Computed values

Calculations on Bi2Ge3Te6 (space group R3m, No. 160) (r2SCAN-optimized geometry) with r2SCAN+SOC (remark: without dispersion, so weakly bound layers or chains may lie too far apart; its Fermi surface is small, so slight doping could change this greatly; it has a gap, or nearly one, in some functional, so may be no metal) yield a ballistic conductance per area (across the (0001) plane) of 0.0128 ×10¹⁵ S/m², a ballistic conductance per area (across the (10-10) plane) of 0.0219 ×10¹⁵ S/m², a ballistic conductance per area (across the (11-20) plane) of 0.0224 ×10¹⁵ S/m² and a ballistic conductance per area (across the (10-11) plane) of 0.0219 ×10¹⁵ S/m².
With PBEsol, we obtain for LaPd2Ga2 (space group P4/nmm, No. 129) (r2SCAN-optimized geometry) (remark: a lower, magnetic state may exist) a ballistic conductance per area (across the (001) plane) of 0.298 ×10¹⁵ S/m², a ballistic conductance per area (across the (100) plane) of 0.696 ×10¹⁵ S/m², a ballistic conductance per area (across the (110) plane) of 0.667 ×10¹⁵ S/m², a ballistic conductance per area (across the (101) plane) of 0.656 ×10¹⁵ S/m² and a ballistic conductance per area (across the (111) plane) of 0.645 ×10¹⁵ S/m².
With PBEsol, we obtain for TaNiGe (space group Pnma, No. 62) (structure optimized with r2SCAN, axes chosen so that c > a > b) a ballistic conductance per area (across the (001) plane) of 0.337 ×10¹⁵ S/m², a ballistic conductance per area (across the (100) plane) of 0.485 ×10¹⁵ S/m², a ballistic conductance per area (across the (010) plane) of 0.355 ×10¹⁵ S/m², a ballistic conductance per area (across the (110) plane) of 0.368 ×10¹⁵ S/m², a ballistic conductance per area (across the (101) plane) of 0.436 ×10¹⁵ S/m² and a ballistic conductance per area (across the (011) plane) of 0.354 ×10¹⁵ S/m².
With r2SCAN, we obtain for PtAg3 (space group Pm-3m) (r2SCAN structure) a ballistic conductance per area (across the (001) plane) of 0.700 ×10¹⁵ S/m², a ballistic conductance per area (across the (110) plane) of 0.737 ×10¹⁵ S/m² and a ballistic conductance per area (across the (111) plane) of 0.720 ×10¹⁵ S/m².